Computed values

Compound	System	Functional	Remark	Fermi-referenced Ni 2p3/2 XPS binding energy calibrated to a single measured peak [eV]
pristine NiSi(010) in the Pnma setting with b as the smallest lattice parameter	surface Ni atom (bonded to H and 4 Si, and to Ge of the adsorbate; 0.1 Å above the adsorbate-free surface's top heavy atom) beside reacted GeH4 (split into GeH3 (on Ni and Si) and H (on Si)), adsorbate coverage of 0.89 per nm²	r²SCAN ΔSCF on r²SCAN+rVV10 geometries	its lab check passed, but had no case like this; the thin slab distorts; the surface is metastable, as it has a lower form; its calibration, in a metal, may not carry over; other products may be lower	853.20